Calculated properties

1. unsupported 8-cation-layer (011) slab cleaved from ferroelectric o-Hf0.5Zr0.5O2 (Pca21), polar c axis, layer-by-layer Hf/Zr ordering, OH⁻ and H⁺ adsorbed on the positive and negative faces respectively, each at 2 per 37 Å²: one-shot HSE06 on r2SCAN+rVV10 orbitals and geometries (remark: not checked against measurements; sensitive to the arrangement of H; the k-mesh can miss a band edge) Eea relative to the bulk conduction-band edge (positively polarised face) 1.07 eV, E_vac − E_CBM(bulk) at the negative polar face 0.22 eV
2. Ge(111) with a full layer of Cl, one on each top Ge atom, etch step H(g) → H (on its neighbour Ge), with none of the surface's bonds parted (the first reaction of H• near the Ge-Ge back bond of (*Ge)3GeCl), 1.25 nm² slab cell: HSE06-D3(BJ)//r2SCAN+rVV10 (remark: this method missed its lab check on barriers; a lower path may exist; another bond may react more easily; semilocal DFT tends to lower or remove radicals' barriers; the saddle may be that of another motion) activation energy Ea, referenced to the adsorbed state 0.16 eV, transition-state energy vs. reactants at infinite separation 0.14 eV, activation energy of the reverse reaction 0.37 eV, overall activation energy, taken as the largest climb from any state to a later one 0.16 eV
3. self-trapped holes (a peroxide at charge +2) in amorphous Ga-Zn oxide (Ga:Zn = 5:1), on atoms within a few Å of an O site at the top of the valence band, originally bonded to Ga at 1.75 Å, Ga at 1.79 Å, Fermi level at the conduction band minimum, against the perfect film: DD-PBE0 (remark: a learned potential made the glass; not checked against measurements, and a related check on crystals missed; one site in one model) energy of formation for charge state +2 6.07 eV
4. β-gallium oxide (C2/m), N interstitial (N(i)), charge 0, spin 1/2, about C1 symmetry, nucleus: Ga with 6 O at 1.90 to 2.07 Å, 2.72 Å from the atom with the most spin: PBEsol on HSE06 geometries (remark: the isotropic part lacks core polarization) ⁶⁹Ga isotropic hyperfine coupling 159 MHz, anisotropic part (A∥ − a_iso)/2 of the ⁶⁹Ga hyperfine interaction 7.81 MHz
5. rutile germanium dioxide (P4_2/mnm), interstitial F diffusion, path: the lowest for long-range travel along one line, charge +1: r²SCAN (remark: a rival form or path lies close; not checked against measurements) lowest eigenvalue of the saddle-point elastic dipole tensor relative to the orientation-averaged ground state (positive for lattice expansion) -14.7 eV, intermediate principal value of the saddle-point elastic dipole tensor relative to the orientation-averaged ground state (positive = expansive) -3.0 eV, ΔP_max, largest principal elastic dipole of the transition state after subtracting the orientation-averaged ground-state dipole (positive for dilatation of the crystal) 9.8 eV
6. gaseous tBuI, name: tert-butyl iodide: ωB97X-D3(BJ) zero point energy (ZPE) 3.333 eV
7. amorphous In-Ga-O with In:Ga = 2:1, O atom (neighbours Ga at 1.89 Å (which has 4 O), Ga at 2.02 Å (5 O), In at 2.19 Å (7 O), In at 2.23 Å (6 O)), pristine structure from quench run 2: HSE06 ΔSCF on r2SCAN geometries (remark: not checked against measurements; a learned potential made the glass) O 1s core-level binding energy shift relative to the O average in the defect-free film 0.77 eV
8. GaAl7N8 (Cm), Co on Al's site, an ordered alloy, on the 2a site with 4 N neighbours at a mean 1.90 Å, with the pure elements as reservoirs: rev-vdW-DF2 with HSE06 band edges (remark: not checked against measurements) defect formation energy with EF halfway between the VBM and CBM 4.99 eV, lowest-formation-energy charge state at midgap -1 e